Ga1 In1 O4 Zn1 [No. 10], Oᵢ–Al_{Zn} complex, Ga and Zn ordered in rows, charge +1, C1 symmetry, local vibrational mode: the 4th highest of 4, mostly of atoms other than the defect's O and Al by DFT-r2SCAN (remark: may lie within the host's longitudinal optical band) => fraction of the mode's kinetic energy on an O atom 1.82 Å from the defect's Al (larger fraction of 2 such atoms) 0.20, largest single-atom fractional contribution to the kinetic energy of the mode among 4 nearby oxygen atoms 0.09, mode kinetic energy fraction on the 2nd-largest contributor of 4 nearby O atoms 0.08, mode kinetic energy fraction on the 3rd-largest contributor of 4 nearby O atoms 0.07, fraction of the mode's kinetic energy localized on the defect's Al atom 0.07, modal KE fraction (O neighbor, 1.45 Å from defect O) 0.04